DFT results

[r2SCAN with HSE06 band edges] monoclinic Al7BN8 in Cm, C_i defect, ordered alloy, chemical potentials referenced to the elemental phases (remark: a lower state may be missing; not checked against measurements): preferred defect charge q with the electron chemical potential at mid-gap = 1 e